* the reaction Ir(cyclo[CH2CH2CHCHCH2CHCHCH])(Cp)* → Ir(Cp)* + cyclo[CH2CH2CHCHCH2CHCHCH]* on Ir(100): RPBE//rev-vdW-DF2 (remark: an adsorbate's ring lies on the surface, and has nearly left its metal; a much lower path may exist; an earlier saddle may be higher) activation energy from the adsorbed reactant 1.30 eV